RbOH (Cmcm): calculated and measured properties

### Density
| source | value | notes |
|---|---|---|
| DFT-r2SCAN | 3.361 g/cm³ | calculated |
| DFT-PBE | 3.07 g/cm³ | calculated |
| experiment | 3.203 g/cm³ | B33 |